Calculated properties

We ran r²SCAN-L on CrIn2SbO8 [Cmmm] (remark: doubtful: the gap is so narrow that the bands may be inverted) and found that its hole mass (harmonic mean over directions) is 1.915 m_e. When Lu2CrO6 [I-42m] is calculated with PBEsol, the hole mass (harmonic mean over directions) is 2.106 m_e, the shear modulus (Hill average) is 40.65 GPa, the Young's modulus (Hill average) is 111.4 GPa, the elastic constant C11 is 192.0 GPa and the elastic constant C12 is 120.1 GPa. We ran PBEsol on MgZn3S2Te2 [R3m] and found that its hole mass (harmonic mean over directions) is 0.245 m_e. When Sr3As2P [P-62m] is calculated with TM (remark: doubtful: the gap is so narrow that the bands may be inverted), the hole mass (harmonic mean over directions) is 0.569 m_e. When Pb2Sb2O4BrCl [Amm2] is calculated with BEEF-vdW, the hole mass (harmonic mean over directions) is 2.368 m_e, the shear modulus (Hill average) is 21.60 GPa, the Young's modulus (Hill average) is 55.59 GPa, the highest zone-centre vibration of the computed cell is 538.9 cm⁻¹, the energy of mixing from PbSbO2Br and PbSbO2Cl in the Cmcm structure is 2.565 meV/atom and the Poisson's ratio (Hill average) is 0.287. We ran PBEsol on Li2CaBr4 [C2/m] and found that its hole mass (harmonic mean over directions) is 1.020 m_e, its shear modulus (Hill average) is 6.14 GPa, its Young's modulus (Hill average) is 15.80 GPa, its Poisson's ratio (Hill average) is 0.286 and its longitudinal speed of sound in a polycrystal is 2.536 km/s. When Mg2CdZnO4 [P4mm] is calculated with PBEsol, the hole mass (harmonic mean over directions) is 0.637 m_e, the shear modulus (Hill average) is 68.76 GPa, the Young's modulus (Hill average) is 179.7 GPa, the elastic constant C11 is 272.7 GPa and the elastic constant C12 is 91.29 GPa. When Sc3InO6 [R-3] is calculated with r2SCAN, the hole mass (harmonic mean over directions) is 2.471 m_e.